Crystal & System & Method & Remark & Eth (thermochemical, 0 K) [eV] \\
\hline
gas-phase ion-pair formation e⁻ + TiF2(NMe2) → TiF2⁺ + NMe2⁻ + e⁻ & - & r2SCAN-D4//ωB97X-D3(BJ) & not checked against measurements & 11.13 \\
gas-phase dissociative electron attachment e⁻ + IrCp(CO) → Ir(CO) + Cp⁻ & - & PBE0-D3(BJ)//ωB97X-D3(BJ) & not checked against measurements; a ground state's spin is unsure & 1.47 \\
the gas-phase dissociative electron attachment e⁻ + MgF2 → MgF⁻ + F & - & ωB97M-V//ωB97X-D3(BJ) & not checked against measurements & 4.58 \\
the gas-phase dissociative ionization e⁻ + TaCl4(NC4H8) → TaCl3(NC4H8)⁺ + Cl + 2 e⁻ & ligand: pyrrolidino & B2GP-PLYP-D3(BJ)//ωB97X-D3(BJ) & not checked against measurements & 10.12 \\
gas-phase dissociative electron attachment e⁻ + NEtMe2 → (CH3)2NCHCH3⁻ + H & parent molecule: ethyldimethylamine & CCSD(T)//ωB97X-D3(BJ) & not checked against measurements & 4.12 \\
gas-phase ion-pair formation e⁻ + GaMe2Ph → GaMePh⁺ + CH3⁻ + e⁻ & - & r2SCAN-D4//ωB97X-D3(BJ) & not checked against measurements & 9.04 \\
gas-phase reaction e + Co(CO)(NO)(PF3) → CO⁺ + Co(NO)(PF3) + 2e & - & PBE0-D3(BJ)//ωB97X-D3(BJ) & not checked against measurements & 15.57 \\
gas-phase dissociative ionization e⁻ + ZrMeF2 → ZrMeF + F⁺ + 2 e⁻ & - & CCSD(T)//ωB97X-D3(BJ) & not checked against measurements; a ground state's spin is unsure & 24.35 \\
gas-phase dissociative electron attachment e⁻ + AsHMe2 → AsMe2 + H⁻ & - & r2SCAN-D4//ωB97X-D3(BJ) & not checked against measurements & 2.29 \\
electron-attachment-induced cleavage of vapor-phase IrI(CO) into neutral Ir(CO) and the atomic iodine anion & - & B2GP-PLYP-D3(BJ)//ωB97X-D3(BJ) & not checked against measurements; a ground state's spin is unsure & -0.69 \\
the gas-phase dissociative electron attachment e⁻ + RuF(OH) → Ru(OH)⁻ + F & - & CCSD(T)//ωB97X-D3(BJ) & not checked against measurements; a ground state's spin is unsure & 4.03 \\
the gas-phase dissociative ionization e⁻ + AgCl(PMe3) → Ag(PMe3) + Cl⁺ + 2 e⁻ & - & ωB97M-V//ωB97X-D3(BJ) & not checked against measurements & 17.61 \\